Calculated properties

[PBEsol] hexagonal CdAg6Al [P-6m2]: incompressibility = 114 GPa
[PBEsol] ZrSn3S8 [R-3m]: incompressibility = 39 GPa
[PBEsol] orthorhombic Ba2Zn [Amm2]: incompressibility = 16 GPa
[PBEsol] hexagonal BaSr5O6 [P-62m]: incompressibility = 86 GPa
[LDA] rock-salt SrSe [Fm-3m]: incompressibility = 50 GPa; vs observed: bulk modulus = 43 GPa (NaCl type, mean cation polyhedral modulus, equals crystal's by symmetry)
[r²SCAN] β-Ag2Se: incompressibility = 65 GPa
[PBEsol] MgSnN2 [I-42d]: incompressibility = 128 GPa
[PET-OMat-S (machine-learned potential)] monoclinic Ni5PdB6 [Cm]: incompressibility = 184 GPa
[PBEsol] tetragonal SrAl2Te4 [I422]: incompressibility = 28 GPa
[rVV10] rhombohedral Ge2MnSe4 [R-3m]: incompressibility = 31 GPa
[MACE-MPA-0 (machine-learned potential)] tetragonal Sc2NiIn [P4/mmm]: incompressibility = 80 GPa
[PBEsol] orthorhombic VAl2 [Cmmm]: incompressibility = 131 GPa
[PET-OMat-S (machine-learned potential)] orthorhombic In3PAsSb [C222]: incompressibility = 46 GPa
[BEEF-vdW] tetragonal VNb2 [I4/mmm]: incompressibility = 171 GPa
[HSE06] tetragonal Nb2Mn [I4/mcm]: incompressibility = 125 GPa
[PBEsol] trigonal Zr2TaRh9 [P-3m1]: incompressibility = 255 GPa
[PET-MAD-S 1.6 (machine-learned potential)] hexagonal ScSeF [P6_3/mmc]: incompressibility = 105 GPa
[PBEsol] tetragonal HfRuVSi2 [I-4m2]: incompressibility = 174 GPa
[PET-OMat-S (machine-learned potential)] Al3PAsSb [Cm]: incompressibility = 64 GPa
[PET-OMAD-S (machine-learned potential)] tetragonal HfZrPd2Cu2Al2 [P-4m2]: incompressibility = 143 GPa
[PET-MAD-S 1.6 (machine-learned potential)] Zr4HfRu [P4/mmm]: incompressibility = 90 GPa
[MACE-MPA-0 (machine-learned potential)] tetragonal IrPdNi2Ge2 [P4mm]: incompressibility = 183 GPa
[PET-MAD-S 1.6 (machine-learned potential)] trigonal SrAg2S2 [P-3m1]: incompressibility = 56 GPa
[PBEsol] orthorhombic AgCu3 [Pmmm]: incompressibility = 149 GPa
[SevenNet-l3i5 (machine-learned potential)] Ag2La2ON3 [Pm]: incompressibility = 81 GPa
[PBEsol] monoclinic Pb6S5Se [C2/m]: incompressibility = 59 GPa
[HSE06] hexagonal ZrAuZn4 [P6/mmm]: incompressibility = 106 GPa
[PBEsol] cubic PtS2 [Fd-3m]: incompressibility = 54 GPa
[HSE06] VMo2W3 [P4/mmm]: incompressibility = 297 GPa
[PBEsol] orthorhombic BaYAgSSe2 [Cmcm]: incompressibility = 54 GPa
[PBEsol] monoclinic ZnCd3O2S2 [C2]: incompressibility = 86 GPa
[HSE06] FeGa [P6/mmm]: incompressibility = 96 GPa